DFT results

r2SCAN meta-GGA run on Sr2Pd3InSn4 [P-4m2], neutral In interstitial, 30-atom cell, from the pure elements finished: formation energy = 0.77 eV
GGA-PBEsol run on monoclinic Hf4SiC2 [P2_1/m, No. 11], neutral hafnium monovacancy (16-fold site), 28-atom cell, from the pure elements finished: formation energy = 4.26 eV
DFT-LDA run on orthorhombic Y4Pd3Cu [Pmm2, No. 25], neutral yttrium monovacancy (next to 1 Cu and 6 Pd), 32-atom cell, from the pure elements (remark: doubtful: it includes the strain energy of another functional's geometry) finished: formation energy = 3.81 eV
PET-OMat-S (machine-learned potential) run on monoclinic In2Ga2Al3N7 [Cm, No. 8], neutral aluminum-on-indium antisite defect (site 1 of 2), 28-atom cell, from the pure elements finished: formation energy = -3.08 eV
HSE06 hybrid DFT run on BaTi4S8 [R-3m], neutral Ti vacancy (site 1 of 2), 26-atom cell, from the pure elements (remark: doubtful: it includes the strain energy of another functional's geometry) finished: formation energy = 5.76 eV
GGA-PBEsol run on MgZrPdAg [F-43m], neutral Ag-on-Zr antisite, 32-atom cell, from the pure elements finished: formation energy = 0.85 eV
r2SCAN meta-GGA run on trigonal HfTi3Zn8 [P3m1, No. 156], neutral zinc-on-titanium antisite defect (next to 4 Ti and 12 Zn), 36-atom cell, from the pure elements (remark: doubtful) finished: formation energy = 1.18 eV
PET-OMat-S (machine-learned potential) run on trigonal KAg3CdC6N6 [P312, No. 149], neutral native cadmium interstitial, 34-atom cell, from the pure elements finished: formation energy = 1.10 eV
HSE06 hybrid DFT run on trigonal GeSiC [P-3m1, No. 164], neutral carbon monovacancy, 24-atom cell, from the pure elements (remark: doubtful: it includes the strain energy of another functional's geometry) finished: formation energy = 1.43 eV
r2SCAN meta-GGA run on WMoGe2Si2 [Amm2], neutral Mo vacancy, 36-atom cell, from the pure elements finished: formation energy = 2.89 eV
r2SCAN meta-GGA run on MgSc2In [Cmcm], neutral Mg vacancy, 32-atom cell, from the pure elements finished: formation energy = 1.43 eV
r2SCAN meta-GGA run on Fe7GaN2 [Fm-3m], neutral N vacancy, 40-atom cell, from the pure elements finished: formation energy = 0.68 eV
HSE06 hybrid DFT run on cubic ScCoPdZn [F-43m, No. 216], neutral oxygen interstitial defect, 32-atom cell, from the pure elements (remark: doubtful: it includes the strain energy of another functional's geometry) finished: formation energy = -1.81 eV
GGA-PBEsol run on tetragonal Ta5Sb4 [I4/m, No. 87], neutral tantalum monovacancy (13-fold site), 27-atom cell, Sb-rich finished: formation energy = 1.60 eV
HSE06 hybrid DFT run on triclinic Au4In10Bi [P-1, No. 2], neutral boron interstitial defect, 30-atom cell, from the pure elements (remark: doubtful: it includes the strain energy of another functional's geometry) finished: formation energy = 2.61 eV
GGA-PBEsol run on cubic perovskite strontium ferrate(IV) [Pm-3m, No. 221], neutral iron monovacancy, 35-atom cell, from the pure elements finished: formation energy = 4.74 eV
r2SCAN meta-GGA run on tetragonal La2PdZn4Ga3 [P-4m2, No. 115], neutral native zinc interstitial, 30-atom cell, from the pure elements finished: formation energy = 1.13 eV
GGA-PBEsol run on orthorhombic Mg4La2PtCu [Amm2, No. 38], neutral lanthanum monovacancy (next to 10 Mg and 3 Pt), 32-atom cell, from the pure elements finished: formation energy = 2.49 eV
SevenNet-l3i5 (machine-learned potential) run on rhombohedral Sc3Ge2 [R-3, No. 148], neutral scandium monovacancy (13-fold site), 30-atom cell, Sc-rich finished: formation energy = 2.38 eV
OFR2 run on rhombohedral PdAu2Zn2 [R-3m, No. 166], neutral palladium monovacancy, 35-atom cell, from the pure elements (remark: doubtful: it includes the strain energy of another functional's geometry) finished: formation energy = 1.11 eV
N12 run on tetragonal Ag3CuIn8 [P422, No. 89], neutral native silver interstitial, 24-atom cell, from the pure elements (remark: doubtful: it includes the strain energy of another functional's geometry) finished: formation energy = 1.00 eV
GGA-PBEsol run on hexagonal ZrAgCu [P-6m2, No. 187], neutral zirconium monovacancy, 36-atom cell, from the pure elements finished: formation energy = 2.63 eV
PET-MAD-S 1.6 (machine-learned potential) run on monoclinic In6AsSb5 [C2, No. 5], neutral antimony monovacancy (site 5 of 5), 36-atom cell, from the pure elements finished: formation energy = 2.54 eV
r²SCAN+rVV10 run on orthorhombic VCu5Al2 [Pmmm, No. 47], neutral copper-on-vanadium antisite defect, 32-atom cell, from the pure elements finished: formation energy = 0.08 eV